PBEsol+D3(BJ) gives Si2N2O (space group Cmc2_1) (-1.6% biaxial strain in the (001) plane) an energy relative to the unstrained cell of 5.022 meV/atom and a mean in-plane stress, positive in tension of -4.212 GPa. rigid-ion Morse (force field) predicts that ZnMg2O3 (space group P-3m1) (-1.2% biaxial strain in the (0001) plane) has an energy relative to the unstrained cell of 3.136 meV/atom and a mean in-plane stress, positive in tension of -4.565 GPa.